DFT results

At the r²SCAN level, a Ga atom (bonded to 5 O; to 4 O without the defect; 3.88 Å from the defect) at an O vacancy holding two H (charge 0; as two H on metals; the missing O was bonded to 3 Ga; nearest metals Ga at 2.1 Å, Ga at 2.3 Å, Ga at 2.9 Å, Zn at 3.0 Å and Ga at 3.2 Å) in amorphous In-Ga-Zn oxide (In:Ga:Zn = 1:4:1) (remark: not checked against measurements; a learned potential made the glass; includes a lasting rearrangement of the glass; with the core hole its sign may differ) shows an initial-state ΔBE(Ga 1s) vs. the Ga mean in the defect-free film of -0.36 eV and an initial-state gallium 1s core-electron binding energy minus that of the same atom without the defect of -0.05 eV.